Simulation summary

We ran TASK on V_O with added Cl near the a-HfO2/a-SiO2 interface (2.7 Å into the amorphous HfO2 from interface 1) (remark: one site in one model; one charge is only metastable; the glass itself may hold the carrier; the same calculation in HSE06 missed its lab check) and found that its +2/+1 trap level above the valence band edge of amorphous HfO2 is -0.22 eV.

We ran HSE on an O vacancy near the interface of amorphous HfO2 on amorphous In2O3 (1.0 Å into the amorphous HfO2 from interface 1, at a site bonded to 3 Hf + 1 In) (remark: one site in one model; one charge is only metastable; not converged with the cell's size; a lower structure may be missing; this method missed its lab check) and found that its +2/0 trap level above the valence band edge of amorphous HfO2 is 3.29 eV and its E_CBM(a-HfO2) − ε(+2/0) is 2.26 eV.

When O-vacancy defect near the interface of an amorphous HfO2 film on amorphous Al2O3 (5.5 Å into the amorphous HfO2 from interface 1) is calculated with r²SCAN (remark: one site in one model; the glass itself may hold the carrier; a lower structure may be missing; the same calculation in HSE06 missed its lab check), the +2/0 trap level above the valence band edge of amorphous HfO2 is 3.57 eV.

We ran HSE on a near-interface arsenic vacancy in the HfO2/In-terminated InAs(001) stack (8.1 Å into the InAs from interface 1, the upper cation-terminated (001) face of InAs against HfO2, at a site bonded to 4 In) (remark: one site in one model; one charge is only metastable; includes a wider rearrangement of the stack; not converged with the cell's size; this method missed its lab check) and found that its -2/-3 trap level above the valence band edge of amorphous HfO2 is 3.56 eV and its E_CBM(a-HfO2) − ε(-2/-3) is 2.00 eV.

We ran HSE on N_O near the a-HfO2/a-InGaZn4O7 interface (2.9 Å into the amorphous InGaZn4O7 from interface 2, at a site bonded to 1 Ga + 3 Zn) (remark: one site in one model; the glass itself may hold the carrier; includes a wider rearrangement of the stack; not converged with the cell's size; its depth differs with its charge; this method missed its lab check) and found that its +3/-1 trap level above the valence band edge of amorphous HfO2 is 2.22 eV and its E_CBM(a-HfO2) − ε(+3/-1) is 3.34 eV.